First-principles data

Formula	Symmetry	Case	Method	Remark	Result
TiRhCu2	I4/mmm	Ti-site Hf, substitution level 1/9	optB88-vdW	-	density of states within about 0.4 eV of the Fermi level 0.411 states/eV per atom
BNbO4	F-43m	-	SevenNet-l3i5 (machine-learned potential)	-	shear modulus (Hill average) 27.93 GPa; Young's modulus (Hill average) 78.06 GPa; elastic constant C11 152.4 GPa; elastic constant C12 114.6 GPa; elastic constant C44 36.31 GPa; Poisson's ratio (Hill average) 0.398
TaNiGa	-	(110)-oriented film, thickness ≈ 12 Å, Sn substituted for the outermost Ga	HSE06 hybrid DFT	-	computed band gap 0.00 eV
MoRu10Co	R-3	Pd substituting for Co, 1 in 4	HSE06 hybrid DFT	-	density of states within about 0.4 eV of the Fermi level 0.772 states/eV per atom
HfTeSe4	C2/m	atomically thin sheet, 1L nanosheet	optB88-vdW	-	ionization energy 5.90 eV
Ga7P3As4	Imm2	neutral As vacancy (site 1 of 4), calculated in a cell of 28 atoms	TM	doubtful	net spin moment of the cell 0.464 μB; largest spin moment on one atom 0.059 μB
Pt2NiAg	-	(11-20)-oriented film, approximately 8 Å thick	HSE06 hybrid DFT	doubtful	work function 4.52 eV
Ba3Ru2ZnO9	P-3m1	neutral Ru vacancy, calculated in a cell of 30 atoms	r2SCAN-L	-	density of states within about 0.4 eV of the Fermi level 0.677 states/eV per atom
MgZn4O5	R3m	-	r2SCAN meta-GGA	-	lattice constant a 3.228 Å; lattice constant c 39.44 Å
(110)-oriented Sc2ZnGa surface	Fm-3m	film 9.3 angstroms in thickness	N12	-	computed band gap 0.00 eV
CaLa3Pt2	Pmc21	(110) surface, 4.3 Å film	r2SCAN meta-GGA	-	work function 2.69 eV
infinite-layer SrCuO2	-	Sr-site Ca, substitution level 1/8	r2SCAN meta-GGA	-	lattice constant a 3.898 Å; lattice constant c 3.414 Å; mean distance from the doped site to its 8 nearest neighbours 2.528 Å; change in volume per atom -1.421 %